Computed values

At the PBEsol ΔSCF on HSE06 geometries level, an O atom (bonded to 1 Al at 1.72 Å and 2 Zn at 1.89 to 1.90 Å; bonded to the added Zn; 0.3 Å into the amorphous InGaZn4O7 from the interface) at Zn on Al's site (charge -1; 0.2 Å into the amorphous InGaZn4O7 from the interface) in a stack of amorphous Al2O3 on amorphous InGaZn4O7 (remark: atoms' shifts narrowly missed their lab check; one small model of the interface) shows a core-level O 1s binding-energy shift (relative to the mean line inside the amorphous InGaZn4O7 without the defect) of -0.52 eV, an initial-state part of the O 1s shift (relative to the mean line inside the amorphous InGaZn4O7 without the defect) of -1.35 eV and a final-state (screening) part of the O 1s shift (relative to the mean line inside the amorphous InGaZn4O7 without the defect) of 0.83 eV.

At the r2SCAN ΔSCF level, an O atom (neighbours Zn at 1.89 Å (which has 3 O), Zn at 2.07 Å (4 O), In at 2.29 Å (6 O), In at 2.32 Å (5 O); 2.3 Å from the defect) at an O vacancy (charge 0; the missing O was bonded to 5 Zn; nearest metals Zn at 1.7 Å, Zn at 1.8 Å, Zn at 2.0 Å, Zn at 2.1 Å and Zn at 2.5 Å) in amorphous In-Zn oxide (In:Zn = 1:2) (remark: not checked against measurements; a learned potential made the glass; it may ionize in a larger cell) shows a core-level O 1s binding-energy shift (relative to its element's mean in the defect-free film) of 0.05 eV.

According to r2SCAN ΔSCF on HSE06 geometries, an O atom (bonded to 2 Si at 1.69 to 1.70 Å, 1 Hf at 2.52 Å and 1 Zr at 2.79 Å; 2.8 Å from the defect's centre; 0.4 Å into the amorphous SiO2 from the interface) at an O vacancy with added Cl (charge +1; 0.1 Å into the amorphous SiO2 from the interface) in a stack of o-Hf0.5Zr0.5O2(100) on a-SiO2 (remark: atoms' shifts narrowly missed their lab check; one small model of the interface; the alloy is an ordered stand-in) has a core-level O 1s binding-energy shift (relative to the same atom without the defect) of -0.16 eV.

At the r2SCAN ΔSCF level, Al on La's site next to a vacancy of O in hexagonal La2O3 [P-3m1] (charge 0, on the O site with 4 La at 2.37 to 2.45 Å, atom: O with 1 Al at 1.84 Å and 3 La at 2.49 to 2.57 Å, 1.8 Å from the defect) (remark: such values missed their lab check) shows a core-level O 1s binding-energy shift (relative to the same site in the perfect crystal) of 0.15 eV, a core-level O 1s binding-energy shift (relative to the mean over O's sites in the perfect crystal) of 0.28 eV, an initial-state part of the O 1s shift (relative to the same site in the perfect crystal) of 0.06 eV and a final-state (screening) part of the O 1s shift (relative to the same site in the perfect crystal) of 0.09 eV.

At the r2SCAN ΔSCF on HSE06 geometries level, an O atom (bonded to 3 Al at 1.81 to 1.88 Å; 0.6 Å into the amorphous Al2O3 from the interface) in a stack of amorphous InGaZnO4 capped with amorphous Al2O3 (remark: atoms' shifts narrowly missed their lab check; one small model of the interface) shows a core-level O 1s binding-energy shift (relative to the mean line inside the amorphous Al2O3) of -0.27 eV.

According to HSE06 ΔSCF on r2SCAN geometries, a hydroxyl's O at interstitial H (charge -1; with two electrons trapped on metals) in amorphous InGaZnO4 (remark: a learned potential made the glass; without the cell's charged background, about 0.2 eV higher per unit of positive charge; some sites may ionize in a larger cell; some sites aren't minima in HSE06; most sites include a lasting rearrangement of the glass; most sites are probably less stable than at charge +1) has a core-level O 1s binding-energy shift (relative to its element's mean in the defect-free film, mean over 64 sites) of 1.08 eV, a core-level O 1s binding-energy shift (relative to its element's mean in the defect-free film, lowest of 64 sites) of -0.04 eV, a core-level O 1s binding-energy shift (relative to its element's mean in the defect-free film, highest of 64 sites) of 2.22 eV and a core-level O 1s binding-energy shift (relative to its element's mean in the defect-free film, mean over the 5 sites where it's bonded to 2 Ga) of 1.44 eV.

According to HSE06 ΔSCF on r2SCAN geometries, the C–La complex (C_O–La_Al) in corundum (Al2O3) (charge 0, atom: O with 1 C at 1.71 Å and 4 Al at 1.83 to 2.20 Å, 1.7 Å from the defect) (remark: such values missed their lab check) has a core-level O 1s binding-energy shift (relative to the perfect crystal) of 0.37 eV.

According to PBEsol ΔSCF on HSE06 geometries, an O atom (bonded to 2 Si at 1.64 to 1.65 Å with an angle of 133°; 1.5 Å from the defect's centre; 0.9 Å into the amorphous SiO2 from the interface at the Si face (0001) of 4H-SiC) at an O vacancy with added H (charge -1; 1.6 Å into the amorphous SiO2 from the interface at the Si face (0001) of 4H-SiC) in a stack of nitrided SiO2 layer on the basal faces of 4H-SiC (remark: atoms' shifts narrowly missed their lab check; one small model of the interface; a lower structure may be missing) has a core-level O 1s binding-energy shift (relative to the mean line inside the amorphous SiO2 without the defect) of -1.25 eV, an initial-state part of the O 1s shift (relative to the mean line inside the amorphous SiO2 without the defect) of -0.34 eV and a final-state (screening) part of the O 1s shift (relative to the mean line inside the amorphous SiO2 without the defect) of -0.91 eV.

At the r2SCAN ΔSCF on HSE06 geometries level, an O atom (bonded to 1 Si at 1.61 Å and 1 Ga at 1.83 Å with an angle of 155°; 3.0 Å from the defect's centre; 1.0 Å into the amorphous SiO2 from the interface at the Ga face (0001) of GaN) at a Ga dangling bond (backed by three N) with added Cl (charge 0; 0.1 Å into the amorphous SiO2 from the interface at the Ga face (0001) of GaN) in a stack of slab of GaN with SiO2-covered polar faces (remark: atoms' shifts narrowly missed their lab check; one small model of the interface) shows a core-level O 1s binding-energy shift (relative to the mean line inside the amorphous SiO2 without the defect) of -1.37 eV.

According to HSE06 ΔSCF on r2SCAN+rVV10 geometries, an O atom (bonded to C) of intact adsorbed Co(CO)3(NO) on hydroxylated m-HfO2(-111) slab with 2.3 singly coordinated and 2.3 bridge-bonded OH groups per nm² of surface (coverage 0.76 per nm²) (remark: not checked against measurements; a bond of the surface opens) has a core-level O 1s binding-energy shift (relative to O bonded to C in gaseous Co(CO)3(NO)) of -1.59 eV.

According to r2SCAN ΔSCF on HSE06 geometries, an O atom (bonded to 1 Al at 1.80 Å and 3 Hf at 2.21 to 2.33 Å; 2.6 Å from the defect's centre; 1.5 Å into the amorphous HfO2 from the interface) at interstitial H (charge -1; 0.1 Å into the amorphous HfO2 from the interface) in a stack of amorphous Al2O3 capped with amorphous HfO2 (remark: atoms' shifts narrowly missed their lab check; one small model of the interface; includes a wider rearrangement of the stack) has a core-level O 1s binding-energy shift (relative to the same atom without the defect) of -0.16 eV.

At the PBEsol ΔSCF on HSE06 geometries level, an O atom (bonded to 3 Al at 1.79 to 1.92 Å; 2.7 Å from the defect's centre; 5.4 Å into the amorphous Al2O3 from the other interface) at an O vacancy with added F (charge +1; 5.1 Å into the amorphous Al2O3 from the interface) in a stack of amorphous In3GaZn2O8 capped with amorphous Al2O3 (remark: atoms' shifts narrowly missed their lab check; one small model of the interface) shows a core-level O 1s binding-energy shift (relative to the same atom without the defect) of 0.75 eV, an initial-state part of the O 1s shift (relative to the same atom without the defect) of 0.83 eV and a final-state (screening) part of the O 1s shift (relative to the same atom without the defect) of -0.08 eV.